Relaxed structures from a DFT study of the reaction Si2H6* → 2 SiH3* on Si-terminated TaSi2(10-12) precovered with 9.2 Cl per nm²

They can include metastable forms and reference structures, such as a clean host or a free molecule. Learned potentials proposed many of the starting structures, and made any amorphous part.

A slab (Cl14Si60Ta27), relaxed in rev-vdW-DF2 with the first 45 atoms held:
101
Lattice="14.3049 0 0 -4.6427 10.6756 0 0 0 25" pbc="T T F"
Si 10.787 1.638 6
Si 6.519 2.264 6.038
Si -0.298 5.197 6
Si 9.74 5.822 6.038
Si 2.923 8.755 6
Si -1.344 9.381 6.038
Si 13.721 0.529 6.488
Si 2.636 4.087 6.488
Si 5.857 7.646 6.488
Ta 8.317 0.564 6.88
Si 4.068 1.101 6.86
Ta 11.538 4.123 6.88
Si 7.289 4.66 6.86
Ta 0.454 7.681 6.88
Si 10.509 8.218 6.86
Ta 0.257 3.004 7.31
Ta 3.478 6.563 7.31
Ta 6.698 10.121 7.31
Ta 1.67 0.107 7.74
Ta 4.891 3.665 7.74
Ta 8.112 7.224 7.74
Si 9.069 3.049 7.759
Si -2.015 6.607 7.759
Si 1.205 10.166 7.759
Si 12.182 1.921 8.132
Si 1.098 5.48 8.132
Si 4.319 9.038 8.132
Si 6.761 2.045 8.581
Si 2.493 2.671 8.62
Si 9.981 5.604 8.581
Si 5.714 6.229 8.62
Si -1.103 9.162 8.581
Si 8.935 9.788 8.62
Si 9.695 0.936 9.069
Si -1.389 4.494 9.069
Si 1.831 8.053 9.069
Si 0.042 1.508 9.442
Si 3.263 5.067 9.442
Si 6.483 8.625 9.442
Ta 4.291 0.971 9.461
Ta 7.512 4.53 9.461
Ta 10.733 8.088 9.461
Ta 10.536 3.411 9.891
Ta -0.548 6.97 9.891
Ta 2.672 10.528 9.891
Ta 11.961 0.504 10.294
Si 5.047 3.417 10.323
Ta 0.856 4.095 10.3
Si 8.256 6.997 10.277
Ta 4.075 7.632 10.303
Si -2.786 10.589 10.351
Si 8.145 2.314 10.688
Si 11.383 5.871 10.67
Si 0.264 9.449 10.798
Si 2.69 2.484 11.112
Si 5.88 5.996 11.137
Si 4.936 10.18 11.115
Si 1.689 6.651 11.248
Si 9.176 9.588 11.209
Si 12.781 3.075 11.299
Si 8.904 4.846 11.66
Si -2.153 8.49 11.747
Si 5.637 1.279 11.812
Ta 3.551 4.963 11.919
Ta 0.264 1.35 12.046
Ta 6.792 8.548 12.034
Si 10.341 1.96 12.117
Si -0.788 5.444 12.052
Si 2.375 9.045 12.134
Ta 9.698 7.318 12.326
Ta 6.51 3.756 12.432
Ta 3.221 0.37 12.557
Ta 7.975 0.795 12.778
Ta 11.095 4.439 12.84
Si 4.44 7.962 12.839
Si 11.997 0.423 12.882
Ta 0.055 7.89 12.943
Si 1.288 4.542 13.036
Si 7.337 6.109 13.04
Si 4.127 2.785 13.162
Si -3.721 9.792 13.282
Si -2.377 6.728 13.439
Si 8.751 3.12 13.531
Si 5.314 10.112 13.817
Si 1.733 2.392 13.957
Cl 4.092 6.264 14.137
Si 13.351 1.723 14.31
Cl 8.071 7.895 14.308
Cl 1.065 6.062 14.682
Cl -1.62 3.764 14.759
Cl 5.495 3.243 14.864
Si 0.874 9.462 14.904
Cl 3.823 0.143 15.124
Cl 7.06 0.316 15.091
Cl 9.612 4.324 15.124
Cl -1.5 7.597 15.169
Cl -3.883 9.635 15.382
Cl 5.528 9.52 15.831
Cl 1.747 2.546 16.048
Cl 12.9 1.048 16.22
Cl 1.104 8.745 16.859
